Benchmark for NaGdSe2 (R-3m)

### Lattice constant a
| source | value | notes |
|---|---|---|
| lab | 4.166 Å | NaFeO2 type |
| DFT (PBEsol) | 4.132 Å | calculated |

### Lattice constant c
| source | value | notes |
|---|---|---|
| lab | 20.82 Å | NaFeO2 type |
| DFT (PBEsol) | 20.62 Å | calculated |